DFT results

r2SCAN+rVV10 predicts that Y2Ir3Si [R-3m] has a bulk modulus of 193 GPa.
HSE06+D3 gives Ga8WO12Se2 [Pm] a calculated band gap of 2.05 eV.
self-consistent phonons (a learned potential corrected by r2SCAN+U, on DFT's structure as the potential relaxed it when warm) gives Mn2FeO3 [I-4m2] (temperature: 300) a lowest static frequency in the superlattice at 300 K by SCPH in a potential corrected to r2SCAN+U of 49 cm⁻¹, a static frequency of the softest mode that doubles the cell at 300 K by SCPH in a potential corrected to r2SCAN+U of 74 cm⁻¹, a static frequency of the lowest optical mode at Γ at 300 K by SCPH in a potential corrected to r2SCAN+U of 129 cm⁻¹, a static frequency of the lowest optical mode at Γ, if it's polar, at 300 K by SCPH in a potential corrected to r2SCAN+U of 129 cm⁻¹, an anharmonicity σ at 300 K by SCPH in a potential corrected to r2SCAN+U of 0.35 and a vibrational free energy at 300 K by SCPH in a potential corrected to r2SCAN+U of 22.8 meV per atom.
DFT-r2SCAN gives Mg2GeO4 [I-42d] a density of 3.63 g/cm³, an energy above competing phases of 74 meV/atom and a cohesive energy of 5.16 eV/atom. As measured, Mg2GeO4 (orthorhombic, Pnma) has a density of 4.02 g/cm³.